DFT results

Crystal & Case & Theory & Remark & Result \\
\hline
conversion of surface-bound cyclo[C(C(C)(CH$_3$))CHCHC(CH$_2$)CHCH] to cyclo[C(C(C)(CH$_3$))CHCC(CH$_2$)CHCH] by O adatoms, with OH* as co-product, on Ru(0001) & - & optB88-vdW//rev-vdW-DF2 & not checked against measurements & energy change of the surface reaction, each species adsorbed on its own 1.12 eV \\
bare Mo(110) surface & reaction Ru(tmm)(CO)3 → C7H5O3Ru* + H* (by C-H scission; Ru(tmm)(CO)3 = tricarbonyl(trimethylenemethane)ruthenium), 1.12 nm² supercell & r2SCAN+rVV10 & not checked against measurements & adsorbed-product state energy with respect to the isolated reactants -6.09 eV \\
Si(111), with one F on each top Si atom & etch step (*Si)SiF3 + F(g) → *Si• + SiF4(g) (F• breaking the last Si-Si back bond; once the site has reacted with 2 F2), 1.15 nm² cell & RPBE//r2SCAN+rVV10 & not checked against measurements; an adsorbed atom starts beneath the surface & reaction energy from the separated reactants to the separated products -5.47 eV \\
bare TiN(100) & reaction [C2H3O2]* + Mo(PhEt)2 → [C2H3O2]Mo(PhEt)* + PhEt (Mo(PhEt)2 = bis(ethylbenzene)molybdenum) at a full inhibitor layer of acetic acid (bound by AcOH → C2H3O2* + ½ H2; 5.6 per nm²), less one molecule per cell,, 1.78 nm² cell & rev-vdW-DF2//r2SCAN+rVV10 & not checked against measurements & adsorbed-product state energy with respect to the isolated reactants -0.96 eV; reaction energy from the separated reactants to the separated products -0.61 eV \\
the reaction ScCl3* + AlCl2* → AlCl3* + ScCl2* on Al/Sc-terminated Al3Sc(111) & - & r2SCAN+rVV10//rev-vdW-DF2 & this method puts whole depositions too far uphill & energy change of the surface reaction, each species adsorbed on its own 0.92 eV \\
surface reaction Al(acac)(ads) → Al(ads) + acac(ads) on Ni(111) & acac: acetylacetonate & r2SCAN+rVV10//rev-vdW-DF2 & this method puts whole depositions too far uphill & energy change of the surface reaction, each species adsorbed on its own 1.16 eV \\
reaction Cu(CF3C(O)CC(CF3)O)(hfac)* → Cu(hfac)* + CF3C(O)CC(CF3)O* on Al-terminated θ-CuAl2(001) & hfac: hexafluoroacetylacetonate & optB88-vdW//rev-vdW-DF2 & this method puts whole depositions too far uphill & energy change of the surface reaction, each species adsorbed on its own -0.99 eV \\
OH-terminated amorphous SiO$_2$ (4.1 OH nm⁻²) & reaction [C2F3O2]* + Ru(tmm)(CO)3 → [C2F3O2]Ru(tmm)(CO)2* + CO (Ru(tmm)(CO)3 = tricarbonyl(trimethylenemethane)ruthenium) at a full inhibitor layer of CF3COOH (bound by CF3COOH + OH* → C2O2F3* + H2O; 3.4 per nm²), 1.45 nm² supercell & HSE06-D3(BJ)//r2SCAN+rVV10 & not checked against measurements; one patch of a glass that a learned potential made; the slab has a lower form & adsorbed-product state energy with respect to the isolated reactants 0.88 eV; reaction energy from the separated reactants to the separated products 1.21 eV \\
C5H6(ad) → C5H5(ad) + H(ad) on the (111) facet of Rh & - & rev-vdW-DF2 & not checked against measurements & energy change of the surface reaction, each species adsorbed on its own -0.63 eV \\
reaction WO(Cp)* → W(Cp)* + O* on W(110) & - & RPBE//rev-vdW-DF2 & this method puts whole depositions too far uphill & energy change of the surface reaction, each species adsorbed on its own -0.24 eV \\
bare Cu(111) surface & reaction Hf(NMe2)4 → C8H23HfN4* + H* (by C-H scission; Hf(NMe2)4 = tetrakis(dimethylamido)hafnium) at a full inhibitor layer of methanesulfonic acid (bound by MeSO3H → CH3SO3* + ½ H2; 5.4 per nm²), less one molecule per cell,, 1.48 nm² supercell & optB88-vdW//r2SCAN+rVV10 & not checked against measurements; the inhibitors move aside, over an unknown barrier; the reference layer relaxed to a lower form & adsorbed-product state energy with respect to the isolated reactants -2.00 eV \\
the reaction cyclo[CCHCH(O)CHCHCH]* + O* → cyclo[CCCH(O)CHCHCH]* + OH* on Ir(211) & - & r2SCAN+rVV10//rev-vdW-DF2 & not checked against measurements & energy change of the surface reaction, each species adsorbed on its own -0.25 eV \\
Si(001)-(2×1) with all other surface sites capped by Cl & reaction Cl* + H* → HCl(g) (recombinative desorption) at the two atoms of one dimer (Ge-Cl and Ge-H), 2.36 nm² surface cell & HSE06-D3(BJ)//r2SCAN+rVV10 & not checked against measurements & net reaction energy to the desorbed, separated products 2.07 eV; ΔE(ads. products), pre-desorption reaction energy 1.60 eV; desorption energy of the volatile product 0.48 eV \\
H-terminated Si(001)-(2×1) apart from the reaction site, with one Ga atom in the nearest equivalent top-layer site not bonded to the reaction site & reaction Cl* + H* → HCl(g) (recombinative desorption) at neighbouring atoms of two dimers in one row (Si-Cl and Si-H), no H on Ga, 2.36 nm² surface cell & HSE06-D3(BJ)//r2SCAN+rVV10 & not checked against measurements & net reaction energy to the desorbed, separated products 3.15 eV \\
fluorinated anatase TiO2(001), with 4.7 terminal F per nm² & etch step *TiF + *O + HF(g) + H2O(g) → *TiF-F + *O-H + H2O(g) (HF splitting its H-F bond over TiF and O, with H2O as the proton's relay), 1.28 nm² surface cell & ωB97M-V//r2SCAN+rVV10 & not checked against measurements & reaction energy from the separated reactants to the separated products -1.00 eV; reaction energy to the adsorbed products, referenced to the separated reactants, excluding desorption -1.68 eV; energy to desorb the gaseous product 0.68 eV \\
a-Si$_3$N$_4$ with 4.3 NH$_2$/nm² and 4.3 NH/nm² & reaction [C6H5S]* + Ru(tmm)(CO)3 → [C6H5S]Ru(tmm)(CO)2* + CO (Ru(tmm)(CO)3 = tricarbonyl(trimethylenemethane)ruthenium) at a full inhibitor layer of benzenethiol (bound by PhSH + NH2* → C6H5S* + NH3; 3.4 per nm²), 1.16 nm² supercell & optB88-vdW//r2SCAN+rVV10 & not checked against measurements; its edge-sharing tetrahedra may be unusually reactive; one patch of a glass that a learned potential made; the slab has a lower form & adsorbed-product state energy with respect to the isolated reactants 1.85 eV; reaction energy from the separated reactants to the separated products 1.99 eV \\
elementary step cyclo[CH(SiI)CHCHCHCH]* → cyclo[CH(Si)CHCHCHCH]* + I* on ScSi(010) (Sc/Si termination, lattice parameters c < a < b) & - & RPBE//rev-vdW-DF2 & not checked against measurements; the program warned about an electronic state & energy change of the surface reaction, each species adsorbed on its own -1.34 eV \\
cyclo[CH$_2$CH$_2$CH$_2$CH$_2$CH]* → cyclo[CH$_2$CH$_2$CH$_2$CHCH]* + H* on C54-type TiSi$_2$(111) with Si termination & - & optB88-vdW//rev-vdW-DF2 & not checked against measurements & energy change of the surface reaction, each species adsorbed on its own 0.41 eV \\